When the (010) RuAgO4 surface (space group P-1) (film 4.8 angstroms in thickness) is calculated with PBEsol, the WF is 5.49 eV. We ran LDA on a two-dimensional crystal of AgP2VS6 (remark: not the ground state; doubtful) and found that its WF is 5.59 eV. When the (10-10) Y3RuAl3Sn2 surface (space group P-62m) (film 12.4 angstroms in thickness) is calculated with HSE06, the WF is 3.23 eV. We ran MS-PBEl on the (101) Hf4IrAs surface (space group P4/mcc) (film 6.3 angstroms in thickness) (remark: doubtful: the differences between the cells may be largely numerical noise or rounding) and found that its WF is 3.64 eV. When the (10-10) surface of Ti3Pd4In2 (space group P-3m1) (7.7 Å film) is calculated with r2SCAN+D3(BJ), the WF is 4.22 eV. When the (110) Sc5Cu4Al surface (space group P4/mmm) (film 9.1 angstroms in thickness) is calculated with BEEF-vdW, the WF is 3.73 eV. We ran r²SCAN on the (100) CrB-type tantalum monoboride surface (film 6.5 angstroms in thickness) and found that its WF is 4.32 eV. As measured, TaB (Cmcm) has a work function of 2.9 eV. When a two-dimensional crystal of AgSeO3 (space group P2_1/m) (1 ML) is calculated with vdW-DF2, the WF is 6.25 eV. We ran r²SCAN on the (110) Co3Al2Si surface (space group P4/mmm) (film 5.9 angstroms in thickness) and found that its WF is 4.89 eV. When the (010) MgRhSi2 surface (space group Cmcm) (film 8.9 angstroms in thickness) is calculated with HSE12s, the WF is 3.54 eV. When the (11-20) surface of RuO3 (space group P6322) (9.4 Å film) is calculated with HSE06, the WF is 7.01 eV. When the (10-11) Ca4Au2Ge surface (space group R-3m) (film 8.6 angstroms in thickness) is calculated with HSE06, the WF is 2.62 eV.